First-principles data

Formula  Space group  Case  Method  Result
Y2In3BN6  Cm  -  PBE  a-axis length 12.30 angstrom; b lattice parameter 3.704 angstrom; lattice constant c 7.904 angstrom; mass per unit volume 5.732 g/cm^3; average nearest-neighbour interatomic distance 1.999 angstrom; lattice parameter β (conventional cell) 96.80 deg
In2GaAlSb4  Pmm2  -  r2SCAN+D3(BJ)  transverse sound velocity v_t of the polycrystalline aggregate 2.254 km s⁻¹; Debye temperature derived from elastic moduli 236.4 K
Ni3Pt2Mn  P4/mmm  -  PET-OMat-S (machine-learned potential)  wavenumber of the lowest-lying optical phonon at the Brillouin zone centre (negative if imaginary) 67.60 cm-1
Si2GeN4  P21/m  +2% uniaxial strain along [010], other dimensions held  GFN1-xTB (tight binding)  wavenumber of the lowest-lying optical phonon at the Brillouin zone centre (negative if imaginary) 111.0 cm-1